Computed values

When a substrate-free HfO2 film with a thickness of 6 cation layers, cut parallel to the (111) plane of the polar Pca21 crystal (polar axis c, with 1 × (OH⁻ added on the positive face and H⁺ added on the negative face), doped with 1 Ti for Hf per 45 Å² cell, dopants in the outermost cation layer at the polarization's positive face) is calculated with LDA on r2SCAN+rVV10 geometries (remark: not checked against measurements), the solution energy (taking up rutile TiO2 and giving off monoclinic HfO2) is 0.015 eV per Ti.